{"compound": "hydroxylated α-Al2O3(0001), with 15.3 bridging OH per nm²", "system": "reaction O-H* + GeCl4 → O-GeCl3* + HCl (first ligand exchange), 1.37 nm² supercell", "method": "r²SCAN+rVV10", "length of the new Ge-O bond in the product [Å]": 1.71}
{"compound": "Ge(100)-(2×1) surface with one OH and one H per dimer (all OH on the same side of the dimer row)", "system": "etch step (*Ge)2(*GeH)Ge(OH) + H2O(g) → (*Ge)(*GeH)Ge(OH)2 + *GeH (H2O breaking the Ge-Ge back bond), at the Ge initially bonded to O at 1.80 Å and to Ge at 2.44, 2.45 and 2.52 Å, breaking its 2.45 Å bond, 1.28 nm² cell", "method": "r²SCAN+rVV10", "length of the new Ge-O bond in the product [Å]": 1.78, "length of the new Ge-H bond in the product [Å]": 1.54}
{"compound": "dimerized Si0.5Ge0.5(100)-(2×1) with all dimer atoms singly capped by hydrogen", "system": "etch step (*Ge)(*Si)Ge(OH)2 + H2O(g) → (*Ge)Ge(OH)3 + *SiH (H2O breaking the Ge-Si back bond; once the site has reacted with 1 H2O), at the Ge coordinated before reaction to two O (1.79, 1.80 Å), one Si (2.40 Å) and one Ge (2.44 Å), the 2.40 Å bond breaking, 1.22 nm² cell", "method": "r²SCAN+rVV10", "remark": "one random arrangement of the alloy", "length of the new Ge-O bond in the product [Å]": 1.79, "length of the new Si-H bond in the product [Å]": 1.49}